Q: What does r2SCAN+rVV10 shifted to the HSE06 gap give for silver lead chloride (AgPbCl3) [Cm, no. 8]?
A: The E_onset (direct absorption, α = 1/μm) is 4.03 eV, the theoretical absorption threshold measured from the band-gap energy is 0.15 eV, the E_onset (direct absorption, α = 10/μm) is 4.12 eV, the absorption coefficient at 589 nm from direct transitions is 0.00 per μm and the maximum theoretical PV efficiency for a 0.5-micrometer-thick absorber (direct absorption only) is 0.0 %.

Q: What does r2SCAN+rVV10 shifted to the HSE06 gap give for francium rubidium hydride (FrRbH2) [P4/mmm, no. 123]?
A: The E_onset (direct absorption, α = 1/μm) is 3.16 eV, the theoretical absorption threshold measured from the band-gap energy is 0.37 eV, the E_onset (direct absorption, α = 10/μm) is 3.79 eV, the absorption coefficient at 589 nm from direct transitions is 0.00 per μm and the maximum theoretical PV efficiency for a 0.5-micrometer-thick absorber (direct absorption only) is 4.5 %.

Q: What does r2SCAN shifted to the HSE06 gap give for La5O4F7 [C2]?
A: The E_onset (direct absorption, α = 1/μm) is 6.72 eV, the theoretical absorption threshold measured from the band-gap energy is 0.27 eV, the E_onset (direct absorption, α = 10/μm) is 6.97 eV, the absorption coefficient at 589 nm from direct transitions is 0.00 per μm and the maximum theoretical PV efficiency for a 0.5-micrometer-thick absorber (direct absorption only) is 0.0 %.

Task: estimate the r2SCAN shifted to the HSE06 gap result for BaGaB4O8(OH)·H2O [P-1].
Answer: E_onset (direct absorption, α = 1/μm) 7.30 eV, theoretical absorption threshold measured from the band-gap energy 0.46 eV, E_onset (direct absorption, α = 10/μm) 8.27 eV, absorption coefficient at 589 nm from direct transitions 0.00 per μm and maximum theoretical PV efficiency for a 0.5-micrometer-thick absorber (direct absorption only) 0.0 %